{"formula": "gaseous Zr(OiPr)2", "case": "name: diisopropoxozirconium", "xc": "binary-encounter-Bethe (BEB) theory on Hartree-Fock orbitals with an ωB97M-V threshold", "remark": "not checked against measurements; Hartree-Fock's electronic state may differ from DFT's; a ground state's spin is unsure; spin-contaminated", "peak value of the total electron ionisation cross-section Q_ion [Å²]": 24.0, "peak position of the electron-impact ionization cross section [eV]": 74}
{"formula": "F⁻ + TeO2F⁺ (rearranged) ion-pair channel of gas-phase TeO2F2 under electron impact", "xc": "ωB97M-V//ωB97X-D3(BJ)", "remark": "not checked against measurements; unsure, as CCSD(T) disagrees", "E_th (thermochemical, 0 K) [eV]": 9.90}
{"formula": "Al(CH3)Cl2(a) → AlCl2(a) + CH3(a) on the cobalt (0001) surface", "xc": "harmonic transition-state theory on rev-vdW-DF2", "remark": "this method missed its lab check on barriers; no saddle, as the path falls straight to the products; a reactant or product has no intact minimum", "log10 of the reverse reaction rate per site in s⁻¹ at unit coverages and 300 °C": 9.3}
{"formula": "β-Ga2O3", "sg": "C2/m", "case": "As on O's site, on the 4i site with 3 Ga neighbours at a mean 1.87 Å", "xc": "HSE06", "remark": "an unsure finite-size correction; the host's gap may be too narrow; not checked against measurements", "ε(+/5+) − E_v [eV]": 2.18, "E_c − ε(+/5+) [eV]": 2.05}
{"formula": "the aqueous cleavage of the Si-Si bond of Si(SiH3)2(OH)-SiH3 (a cluster model of silicon) by HF2⁻", "case": "6 further explicit waters, etchant at 1 mol/L, associative path", "xc": "LC-ωPBE-D3(BJ)/SMD//B3LYP-D4", "remark": "this method missed its lab check", "ΔG(separated reactants → reactant complex) at 25 °C [kJ mol⁻¹]": 19.8, "first transition-state free energy referenced to the reactants at infinite separation (silicon–fluorine bond formation, 25 °C) [kJ mol⁻¹]": 66.4, "free energy of the adduct intermediate relative to the isolated reactants at 25 °C [kJ mol⁻¹]": 57.2, "free energy of the second transition state (Si–Si bond breaking with hydrogen transfer) with respect to the isolated reactants at 25 °C [kJ mol⁻¹]": 101.4, "Gibbs free energy change from the separated reactants to the product complex at 25 °C [kJ mol⁻¹]": -70.7}
{"formula": "gaseous Mg(OH)2", "case": "name: dihydroxomagnesium", "xc": "B2GP-PLYP-D3(BJ)//ωB97X-D3(BJ)", "remark": "not checked against measurements", "vertical ionization potential [eV]": 10.68, "adiabatic ionization potential [eV]": 10.47, "adiabatic EA [eV]": 0.29, "negative-ion vertical detachment energy [eV]": 0.83}
{"formula": "am-In2O3", "case": "O atom (bonded to 3 In; 2.67 Å from the defect) at interstitial H (charge -1; as H on metal; nearest metals In at 1.8 Å, In at 2.2 Å, In at 2.8 Å, In at 3.4 Å and In at 3.5 Å)", "xc": "LAK on r2SCAN geometries", "remark": "such values missed their lab check; a learned potential made the glass; usually not the lowest form at this charge", "¹⁷O NMR quadrupolar coupling parameter C_Q [MHz]": 4.86}
{"formula": "bare ruthenium(0001)", "case": "dicarbonyl(cyclopentadienyl)(ethyl)ruthenium adsorbed on a full inhibitor layer of (dimethylamino)trimethylsilane (bound by SiMe3(NMe2) → SiC5H14N* + ½ H2; 1.9 per nm²), supercell area 1.57 nm², p_gas = 10 Pa", "xc": "transition-state theory on rev-vdW-DF2//r2SCAN+rVV10", "remark": "not checked against measurements; with estimated vibrations", "log10 of the equilibrium fractional coverage by the intact molecule at 250 °C, ignoring reactions": -10.4}
{"formula": "gas-phase silylation Ir(acac)(CO)2 + SiH2Cl2 → Ir(SiHCl2)(CO)2 + Hacac", "case": "Hacac: acetylacetone (enol), acac: acetylacetonate", "xc": "ωB97X-D3(BJ)", "internuclear separation of the reacting Ir–O bond in the first reactant [Å]": 2.04, "Ir-O Mayer BO (reacting bond, reactant 1)": 0.94, "Hirshfeld charge of Ir in the first reactant [e]": 0.09, "length of the reacting H–Si bond in the second reactant [Å]": 1.47, "BO_Mayer(H–Si) of the reacting bond in reactant 2": 0.94}
{"formula": "monoclinic ZrO2", "sg": "P21/c", "case": "Ge_Zr defect, charge +1, spin 1/2, about C1 symmetry, nucleus: O with 3 Zr at 2.14 to 2.21 Å, with the most spin", "xc": "r2SCAN on HSE06 geometries", "remark": "in a test radical the isotropic part was over 25% off the all-electron value", "isotropic part of the ¹⁷O hyperfine tensor [MHz]": -86.5, "axial component of the ¹⁷O hyperfine tensor, (A∥ − A_iso)/2 [MHz]": -106}
{"formula": "Ga_Si in δ-Ni2Si(100) (Ni termination, depth 3.1 Å)", "case": "b < a < c setting", "xc": "RPBE on rescaled rev-vdW-DF2 geometries", "remark": "the same calculation in rev-vdW-DF2 missed its lab check on pure metals", "E_segr from a like site at 3.5 Å depth to this site (negative if exothermic) [eV]": 0.05}
{"formula": "β-phase Si3N4(0001) covered by 6.0 OH and 6.0 NH per nm²", "case": "reaction N-H* + Mo(C6H6)2 → N-Mo(C6H6)(C6H6·H)*, supercell area 1.50 nm², p_gas = 10 Pa", "xc": "transition-state theory on r2SCAN+rVV10", "remark": "this method missed its lab check on sticking probabilities; a higher saddle may lie on the way; a lower path may exist; from a constrained structure, not a true saddle; its electronic state is in doubt; the path was followed in a higher electronic state; the saddle may be that of another motion; the slab has a lower form; with estimated vibrations", "log10 of the attempt frequency for reaction from the adsorbed state in s⁻¹ at 250 °C": 12.6, "log10 of the rate constant from the adsorbed state in s⁻¹ at 250 °C": -13.4}
{"formula": "V_In–H complex near the a-Al2O3/a-In3GaZn2O8 interface", "case": "2.3 Å deep in a-In3GaZn2O8, measured from interface 1", "xc": "HSE06", "remark": "one site in one model; the glass itself may hold the carrier; the defect moves or rebonds away from this site; includes a wider rearrangement of the stack; this method missed its lab check", "E_t − E_v (0/-2), a-In3GaZn2O8 [eV]": 1.68}
{"formula": "zinc blende Ga0.75Sc0.25N doped with 2.08% Gd on the cation sites", "case": "stress-free, Ga35Sc12GdN48 SQS supercell, one configuration", "xc": "r2SCAN+rVV10", "remark": "not checked against measurements", "total energy difference with respect to the wurtzite phase [meV per formula unit]": 58.7}
{"formula": "the aqueous cleavage of the Si-Si bond of Si(OH)3-SiH3 (a cluster model of silicon) by OH⁻", "case": "1 further explicit water, etchant at 1 mol/L, associative path", "xc": "LC-ωPBE-D3(BJ)/SMD//B3LYP-D4", "remark": "this method missed its lab check; the change with temperature is unreliable; with so few waters the separated reactants lie too high, so the etchant seems too reactive", "log₁₀(k_TST/s⁻¹) per bond (80 °C, [etchant] = 1 M)": 5.7}
{"formula": "amorphous InGaZnO4 of low density (5.24 g/cm³)", "case": "O atom (neighbours Ga at 1.91 Å (which has 4 O), Zn at 1.95 Å (4 O), In at 2.17 Å (5 O)), defect-free, quenched sample 1, 1 eV broadening, energy scale calibrated to ZnO's measured peak", "xc": "LAK with a full core hole on r2SCAN geometries", "remark": "not checked against measurements; a learned potential made the glass", "maximum cross-section σ_max of the 1st of 3 O K-edge absorption peaks [Mb]": 1.10, "O K-edge absorption cross section at the 2nd of 3 peaks [Mb]": 0.66, "O K-edge XANES peak cross-section (peak 3 of 3) [Mb]": 0.56}